Relaxed structures from a DFT study of the reaction RuO4 → RuO3* + O* at a full inhibitor layer of iodoethane (bound by EtI → C2H5* + I*; 1.7 per nm²), less one molecule per cell, on bare TiN(100)

They can include metastable forms and reference structures, such as a clean host or a free molecule. Learned potentials proposed many of the starting structures, and made any amorphous part.

A slab (C4H10I2N80O4RuTi80), relaxed in r2SCAN+rVV10 with the first 80 atoms held:
181
Lattice="13.3585 0 0 0 13.3585 0 0 0 22.5" pbc="T T F"
N 0 0 6
N 6.679 0 6
Ti 4.676 0.668 6
Ti 11.355 0.668 6
N 2.672 1.336 6
N 9.351 1.336 6
Ti 0.668 2.004 6
Ti 7.347 2.004 6
N 5.343 2.672 6
N 12.023 2.672 6
Ti 3.34 3.34 6
Ti 10.019 3.34 6
N 1.336 4.008 6
N 8.015 4.008 6
Ti 6.011 4.676 6
Ti 12.691 4.676 6
N 4.008 5.343 6
N 10.687 5.343 6
Ti 2.004 6.011 6
Ti 8.683 6.011 6
N 0 6.679 6
N 6.679 6.679 6
Ti 4.676 7.347 6
Ti 11.355 7.347 6
N 2.672 8.015 6
N 9.351 8.015 6
Ti 0.668 8.683 6
Ti 7.347 8.683 6
N 5.343 9.351 6
N 12.023 9.351 6
Ti 3.34 10.019 6
Ti 10.019 10.019 6
N 1.336 10.687 6
N 8.015 10.687 6
Ti 6.011 11.355 6
Ti 12.691 11.355 6
N 4.008 12.023 6
N 10.687 12.023 6
Ti 2.004 12.691 6
Ti 8.683 12.691 6
Ti 0 0 8.112
Ti 6.679 0 8.112
N 4.676 0.668 8.112
N 11.355 0.668 8.112
Ti 2.672 1.336 8.112
Ti 9.351 1.336 8.112
N 0.668 2.004 8.112
N 7.347 2.004 8.112
Ti 5.343 2.672 8.112
Ti 12.023 2.672 8.112
N 3.34 3.34 8.112
N 10.019 3.34 8.112
Ti 1.336 4.008 8.112
Ti 8.015 4.008 8.112
N 6.011 4.676 8.112
N 12.691 4.676 8.112
Ti 4.008 5.343 8.112
Ti 10.687 5.343 8.112
N 2.004 6.011 8.112
N 8.683 6.011 8.112
Ti 0 6.679 8.112
Ti 6.679 6.679 8.112
N 4.676 7.347 8.112
N 11.355 7.347 8.112
Ti 2.672 8.015 8.112
Ti 9.351 8.015 8.112
N 0.668 8.683 8.112
N 7.347 8.683 8.112
Ti 5.343 9.351 8.112
Ti 12.023 9.351 8.112
N 3.34 10.019 8.112
N 10.019 10.019 8.112
Ti 1.336 10.687 8.112
Ti 8.015 10.687 8.112
N 6.011 11.355 8.112
N 12.691 11.355 8.112
Ti 4.008 12.023 8.112
Ti 10.687 12.023 8.112
N 2.004 12.691 8.112
N 8.683 12.691 8.112
N 6.678 0.007 10.232
Ti 4.728 0.696 10.224
Ti 11.32 0.675 10.221
N 2.68 1.328 10.248
N 9.35 1.346 10.233
Ti 0.682 2.042 10.219
N 5.346 2.676 10.23
Ti 3.346 3.346 10.228
Ti 9.983 3.352 10.244
N 1.339 4.005 10.241
N 8.013 4.005 10.243
Ti 6.037 4.646 10.245
Ti 12.687 4.673 10.226
N 10.686 5.336 10.243
Ti 1.979 5.973 10.228
Ti 8.679 5.987 10.231
N 13.356 6.681 10.24
Ti 4.689 7.335 10.224
Ti 11.344 7.308 10.221
N 2.67 8.004 10.244
N 9.349 8.007 10.249
Ti 0.666 8.703 10.222
Ti 7.338 8.656 10.206
N 12.015 9.343 10.242
N 5.34 9.356 10.249
Ti 3.319 10.02 10.223
Ti 10.021 10.024 10.23
N 8.017 10.691 10.245
Ti 12.719 11.348 10.215
Ti 6.019 11.379 10.224
N 4.01 12.03 10.25
N 10.681 12.025 10.244
Ti 1.998 12.666 10.223
Ti 8.65 12.747 10.214
N 13.353 0.012 10.25
Ti 7.354 2.002 10.341
N 12.014 2.672 10.253
N 4.013 5.342 10.255
N 6.679 6.668 10.27
N 1.336 10.684 10.255
Ti 2.651 1.325 12.229
Ti 12.045 2.673 12.237
Ti 2.662 8.036 12.238
Ti 9.347 8.025 12.244
Ti 12.027 9.36 12.239
Ti 8.022 10.673 12.228
Ti 3.986 12.004 12.243
Ti 10.689 12.007 12.229
Ti 0.01 13.338 12.24
N 4.639 0.644 12.31
N 7.342 2.014 12.316
N 3.337 3.33 12.317
N 10.063 3.356 12.325
N 5.986 4.708 12.321
N 12.704 4.666 12.334
Ti 3.99 5.37 12.266
N 1.992 6.021 12.339
Ti 0 6.675 12.251
N 4.644 7.352 12.324
N 11.351 7.363 12.318
N 0.655 8.665 12.321
N 7.356 8.709 12.287
Ti 5.344 9.329 12.252
N 3.349 10.01 12.339
N 6.005 11.333 12.349
N 12.673 11.36 12.323
N 2.006 12.699 12.344
N 8.701 12.653 12.303
N 11.37 0.661 12.352
N 0.666 1.998 12.37
N 8.698 6.022 12.351
Ti 6.652 6.715 12.433
N 10.018 10.021 12.384
Ti 1.326 10.683 12.419
Ti 1.341 4.003 12.548
Ti 10.707 5.36 12.55
Ti 9.404 1.313 12.703
Ti 5.279 2.685 12.689
Ti 8.03 4.08 12.691
Ti 6.662 13.302 12.705
Ru 7.362 1.902 14.294
O 9.302 1.294 14.433
O 5.427 2.589 14.406
O 8.001 3.844 14.396
O 6.703 13.343 14.439
C 1.697 4.035 14.648
H 3.769 4.757 14.613
C 11.023 5.522 14.64
H 13.106 6.231 14.568
H 1.934 2.998 14.923
H 11.179 4.486 14.971
H 2.555 6.015 14.993
H 11.912 7.484 14.98
H 0.75 4.276 15.147
C 2.809 4.96 15.126
H 10.065 5.832 15.077
C 12.153 6.426 15.105
I 6.594 7.13 15.131
I 1.214 10.584 15.163
H 3.061 4.821 16.182
H 12.422 6.286 16.158

A slab (C4H10I2N80O4RuTi80), relaxed in r2SCAN+rVV10 with the first 80 atoms held:
181
Lattice="13.3585 0 0 0 13.3585 0 0 0 22.5" pbc="T T F"
N 0 0 6
N 6.679 0 6
Ti 4.676 0.668 6
Ti 11.355 0.668 6
N 2.672 1.336 6
N 9.351 1.336 6
Ti 0.668 2.004 6
Ti 7.347 2.004 6
N 5.343 2.672 6
N 12.023 2.672 6
Ti 3.34 3.34 6
Ti 10.019 3.34 6
N 1.336 4.008 6
N 8.015 4.008 6
Ti 6.011 4.676 6
Ti 12.691 4.676 6
N 4.008 5.343 6
N 10.687 5.343 6
Ti 2.004 6.011 6
Ti 8.683 6.011 6
N 0 6.679 6
N 6.679 6.679 6
Ti 4.676 7.347 6
Ti 11.355 7.347 6
N 2.672 8.015 6
N 9.351 8.015 6
Ti 0.668 8.683 6
Ti 7.347 8.683 6
N 5.343 9.351 6
N 12.023 9.351 6
Ti 3.34 10.019 6
Ti 10.019 10.019 6
N 1.336 10.687 6
N 8.015 10.687 6
Ti 6.011 11.355 6
Ti 12.691 11.355 6
N 4.008 12.023 6
N 10.687 12.023 6
Ti 2.004 12.691 6
Ti 8.683 12.691 6
Ti 0 0 8.112
Ti 6.679 0 8.112
N 4.676 0.668 8.112
N 11.355 0.668 8.112
Ti 2.672 1.336 8.112
Ti 9.351 1.336 8.112
N 0.668 2.004 8.112
N 7.347 2.004 8.112
Ti 5.343 2.672 8.112
Ti 12.023 2.672 8.112
N 3.34 3.34 8.112
N 10.019 3.34 8.112
Ti 1.336 4.008 8.112
Ti 8.015 4.008 8.112
N 6.011 4.676 8.112
N 12.691 4.676 8.112
Ti 4.008 5.343 8.112
Ti 10.687 5.343 8.112
N 2.004 6.011 8.112
N 8.683 6.011 8.112
Ti 0 6.679 8.112
Ti 6.679 6.679 8.112
N 4.676 7.347 8.112
N 11.355 7.347 8.112
Ti 2.672 8.015 8.112
Ti 9.351 8.015 8.112
N 0.668 8.683 8.112
N 7.347 8.683 8.112
Ti 5.343 9.351 8.112
Ti 12.023 9.351 8.112
N 3.34 10.019 8.112
N 10.019 10.019 8.112
Ti 1.336 10.687 8.112
Ti 8.015 10.687 8.112
N 6.011 11.355 8.112
N 12.691 11.355 8.112
Ti 4.008 12.023 8.112
Ti 10.687 12.023 8.112
N 2.004 12.691 8.112
N 8.683 12.691 8.112
N 0.004 0.003 10.233
Ti 4.668 0.643 10.213
Ti 11.381 0.616 10.23
Ti 0.67 2.017 10.235
Ti 7.344 2.004 10.233
N 5.338 2.676 10.243
Ti 3.317 3.357 10.225
Ti 10.038 3.377 10.225
N 1.328 4 10.246
N 8.018 4.004 10.243
Ti 6.023 4.706 10.225
Ti 12.695 4.672 10.225
N 4.007 5.345 10.241
N 10.69 5.349 10.235
Ti 1.991 5.972 10.223
Ti 8.687 5.997 10.226
N 0.004 6.689 10.249
Ti 4.694 7.34 10.214
Ti 11.348 7.33 10.23
N 9.354 8.022 10.249
Ti 0.632 8.742 10.219
Ti 7.341 8.656 10.225
N 12.023 9.347 10.233
N 5.336 9.353 10.249
Ti 10.086 10.046 10.217
Ti 3.327 10.052 10.226
N 1.333 10.688 10.237
N 8.022 10.677 10.247
Ti 5.995 11.363 10.21
N 10.692 12.024 10.232
Ti 1.965 12.659 10.24
Ti 8.708 12.683 10.22
N 6.687 13.357 10.248
N 2.669 1.328 10.253
N 9.363 1.342 10.252
N 12.02 2.662 10.252
N 6.686 6.68 10.261
N 2.663 8.015 10.252
Ti 12.689 11.357 10.341
N 3.998 12.026 10.265
Ti 2.699 1.341 12.244
Ti 9.333 1.34 12.235
Ti 5.362 2.673 12.23
Ti 4.013 5.343 12.246
Ti 0.008 6.661 12.232
Ti 2.68 8.004 12.223
Ti 9.324 8.005 12.24
Ti 8.006 10.686 12.223
Ti 6.658 0.003 12.26
N 4.682 0.7 12.292
N 11.335 0.703 12.318
N 0.678 2.005 12.341
Ti 12.016 2.696 12.255
N 10.023 3.334 12.337
Ti 8.021 4.012 12.257
N 6.01 4.664 12.339
N 12.679 4.686 12.328
N 8.682 6.011 12.317
N 11.35 7.329 12.348
N 4.657 7.352 12.309
N 0.686 8.642 12.31
N 7.356 8.698 12.331
Ti 5.357 9.343 12.252
N 9.981 9.998 12.304
N 6.036 11.34 12.294
N 12.702 11.359 12.314
N 2.036 12.711 12.312
N 8.666 12.694 12.35
N 7.346 2.005 12.388
N 3.347 3.341 12.374
N 2.009 6.017 12.364
Ti 6.661 6.684 12.427
N 3.353 10.005 12.355
Ti 4.041 12.035 12.418
Ti 1.352 4.008 12.551
Ti 10.681 5.349 12.56
Ti 0.022 0.062 12.686
Ti 11.997 9.298 12.7
Ti 1.407 10.657 12.698
Ti 10.635 12.035 12.706
Ru 12.598 11.295 14.292
O 11.977 9.366 14.435
O 1.183 10.664 14.404
O 10.686 11.98 14.438
O 13.29 13.228 14.399
H 12.331 3.234 14.576
C 1.031 3.992 14.656
H 8.489 4.312 14.727
C 10.423 5.336 14.663
H 0.849 5.04 14.933
H 10.052 6.34 14.909
H 0.168 2.04 15.121
H 9.876 3.272 15.114
H 1.979 3.711 15.133
H 11.414 5.254 15.127
I 4.46 12.319 15.113
C 13.266 3.097 15.159
C 9.477 4.284 15.223
I 6.491 6.835 15.155
H 12.964 3.327 16.187
H 9.248 4.44 16.282
